[rev-vdW-DF2] reaction Mo(CH2CHCH2)Cp(CO)2* → MoCp(CO)2* + CH2CHCH2* on Mo(321) precovered with 10.8 H per nm², simulation cell of 1.67 nm² in the surface plane (remark: this method missed its lab check on clean surfaces' barriers; the clean surface was searched harder than the layer; the clean surface's value is doubtful; it binds differently on the clean surface): ΔΔE_TS (covered − clean, each vs. gas phase) = 2.66 eV
[r²SCAN+rVV10//rev-vdW-DF2] the reaction AlCl3* → AlCl2* + Cl* on Al-terminated θ-CuAl2(001) precovered with 2.2 dmap per nm², 1.83 nm² cell, dmap: 1-dimethylamino-2-propoxide (remark: the same calculation in rev-vdW-DF2 missed its lab check on clean surfaces' barriers; the layer rearranges into a higher form than its reference, and a lower one may exist; the clean surface's cell may differ in width): ΔΔE_TS (covered − clean, each vs. gas phase) = -0.16 eV